Simulation summary

crystal, space group, case, theory, density of states N(E) averaged over approximately EF ± 0.4 eV [states/eV per atom], spin polarization around the Fermi energy [%], net spin magnetization integrated over the cell [μ_B], maximum site-projected spin moment [μ_B]
TaFePd14, P4/mmm, "In substituting for Pd (site 4 of 5), 1 in 28", r²SCAN, 0.784, -11.13, 8.351, 3.569